Ba24In15SbP32 (#1) by HSEsol => calculated E_g 1.50 eV
Ca3Lu2Ge5 (Pnma) by DFT (r2SCAN) => magnetic moment 0.00 μB per atom
BaPdPt2 (#166), (01-15) surface by DFT (PBEsol) => E_surf 1.21 J/m2
BeReON2H (#160) by r2SCAN+rVV10 => density 8.25 g/cm3